First-principles data

rutile (titania), Tc substituting for Ti (Tc_Ti), net spin moment: 1 μB for charge +2, 2 μB for charge +1 by DFT (r2SCAN) (remark: depends on the cell's size; such energies were too low in their lab check) -> classical (Franck-Condon) emission energy for radiative electron capture at charge +2 0.56 eV, vertical optical transition energy for electron ionization at q = +1 2.01 eV